First-principles data

r²SCAN run on orthorhombic FeCoP (Pnma) finished: logarithmic volume derivative of the magnetic moment = 1.20, B = 182 GPa